Computed values

Within LAK on r²SCAN geometries, an O atom (bonded to 3 In; to 4 In without the defect; 2.40 Å from the defect) at an O vacancy holding one H (charge +1; as H on metal; the missing O was bonded to 3 In and 1 Ga; nearest metals Ga at 1.9 Å, In at 2.2 Å, In at 2.4 Å, In at 2.6 Å and Zn at 3.3 Å) in low-density amorphous InGaZnO4 (5.53 g/cm³) (remark: such values missed their lab check; a learned potential made the glass; includes a lasting rearrangement of the glass; the sign means little, as η is near 1) is found to have a NQCC C_Q for ¹⁷O of 4.32 MHz.